DFT results

Q: What does SOGGA give for a rhombohedral CdZn4Se4Te(11-20) slab (space group No. 160) (8.2-Å-thick slab) (remark: doubtful: it includes the strain energy of another functional's geometry)?
A: The specific surface energy is 0.28 J/m².